{"compound": "TiCoPtAl", "space_group": "R3m", "system": "Nb-for-Ti substitution (NbTi), substitution level 1/8", "method": "r²SCAN", "remark": "doubtful", "energy of substitution [eV]": 1.29}
{"compound": "MoIr3", "space_group": "P63/mmc", "system": "In-for-Ir substitution (InIr), substitution level 1/18", "method": "rev-vdW-DF2", "remark": "doubtful: it includes the strain energy of another functional's geometry", "energy of substitution [eV]": 1.77}
{"compound": "Ca3Ga5", "space_group": "P21/m", "system": "Zn-for-Ga substitution (ZnGa) (site 1 of 3), substitution level 1/20", "method": "r²SCAN", "energy of substitution [eV]": 0.57}
{"compound": "Ga4AlSb5", "space_group": "F222", "system": "Ge substituting for Sb (site 3 of 3), 1 in 15", "method": "PET-OMAD-S (machine-learned potential)", "energy of substitution [eV]": 0.15}
{"compound": "SrCaHgP2", "space_group": "Cmc21", "system": "Ba substituting for Sr, 1 in 6", "method": "PBEsol", "energy of substitution [eV]": -0.01}
{"compound": "A15 Ta3Au", "space_group": "Pm-3n", "system": "Ag-for-Au substitution (AgAu), substitution level 1/8", "method": "r2SCAN+SOC", "remark": "doubtful: it includes the strain energy of another functional's geometry", "energy of substitution [eV]": 1.41}
{"compound": "Mg6Si2N", "space_group": "Fm-3m", "system": "Cd-for-Mg substitution (CdMg), substitution level 1/48", "method": "PBEsol", "energy of substitution [eV]": 0.83}
{"compound": "MgLa2CoC", "space_group": "P4/mmm", "system": "B-for-C substitution (BC), substitution level 1/6", "method": "PBEsol", "energy of substitution [eV]": 0.52}
{"compound": "WMnRu2", "space_group": "Fm-3m", "system": "Nb substituting for W, 1 in 8", "method": "r²SCAN", "remark": "doubtful: it includes the strain energy of another functional's geometry", "energy of substitution [eV]": -0.85}
{"compound": "TiAl2", "space_group": "Cmmm", "system": "Sb-for-Ti substitution (SbTi), substitution level 1/12", "method": "vdW-DF", "remark": "doubtful: it includes the strain energy of another functional's geometry", "energy of substitution [eV]": 3.00}
{"compound": "rock-salt MgSe", "system": "Si-for-Se substitution (SiSe), substitution level 1/27", "method": "PET-OMat-S (machine-learned potential)", "energy of substitution [eV]": 4.66}
{"compound": "ordered Sc0.4Al0.6N", "space_group": "Imm2", "system": "P-for-N substitution (PN) (next to 4 Al), substitution level 1/25", "method": "r²SCAN", "energy of substitution [eV]": 2.90}